Calculated properties

Q: What does optPBE-vdW give for Ru2Ir9Co (P4/mmm)?
A: The density of states within about 0.4 eV of the Fermi level is 1.002 states/eV per atom and the spin polarisation near the Fermi level is -0.47 %.

Task: estimate the PET-OMat-S (machine-learned potential) result for ScVB2O6 (R-3).
Answer: elastic constant C44 69.95 GPa, Poisson's ratio (Hill average) 0.296, longitudinal speed of sound in a polycrystal 8.689 km/s, transverse speed of sound in a polycrystal 4.676 km/s and elastic Debye temperature 724.9 K

Q: What does rev-vdW-DF2 give for V2SSe3 (Pmn21)?
A: The volume is 19.2 Å³ per atom.

Task: estimate the DFT-PBEsol result for Cs3AsS4 (I-43m).
Answer: calculated band gap 2.20 eV

Q: What does DFT-PBEsol give for Pd6CoNi2Sn3 (C2/m)?
A: The volume is 14.7 Å³ per atom.

Q: What does PET-OMat-S (machine-learned potential) give for TaZn (P4/nmm)?
A: The energy of formation is 0.17 eV per atom.

Q: What does DFT-HSE06 give for Ac2SeTeBr2 (P-3m1)?
A: The density is 7.204 g/cm³, the mean distance to the nearest neighbour is 3.215 Å, the lattice constant a is 5.242 Å, the lattice constant c is 7.948 Å and the mean distance from the Br site to its 3 nearest neighbours is 3.031 Å.

Q: What does DFT-r2SCAN give for Zr3NbAl2C2 (P3m1)?
A: The elastic constant C33 is 246.7 GPa, the elastic constant C44 is 109.9 GPa, the Poisson's ratio (Hill average) is 0.211, the longitudinal speed of sound in a polycrystal is 7.066 km/s, the transverse speed of sound in a polycrystal is 4.274 km/s and the elastic Debye temperature is 551.6 K.

Q: What does rev-vdW-DF2 give for Ti3VC2P2 (P-3m1)?
A: The density of states within about 0.4 eV of the Fermi level is 0.453 states/eV per atom.

Q: What does DFT-PBEsol give for V3PbC (Cmcm) (at 4 GPa)?
A: The volume is 13.6 Å³ per atom.

Q: What does MACE-MPA-0 (machine-learned potential) give for BaPbTa2O6 (P4/mmm) (+2% biaxial strain in the (001) plane, other dimensions held)?
A: The energy relative to the unstrained cell is 13.17 meV/atom and the mean in-plane stress, positive in tension is 7.183 GPa.

Task: estimate the rVV10 result for C18H10Cl2Bi2 (P21/c).
Answer: energy of formation 0.06 eV per atom

Q: What does rVV10 give for C7H11NO4 (P21) (at 4 GPa) (remark: without LO-TO splitting)?
A: The top optical phonon is 3430 cm⁻¹.

Task: estimate the DFT-r2SCAN result for Sc4TiCd5 (P4/mmm).
Answer: net moment 0.16 μB per atom

Task: estimate the DFT (LDA) result for La3Ni2S6 (I4/mmm) (remark: doubtful: it includes the strain energy of another functional's geometry).
Answer: energy of formation -1.59 eV per atom

Task: estimate the HSEsol result for Au4CuSn4 (I-42m).
Answer: calculated band gap 0.00 eV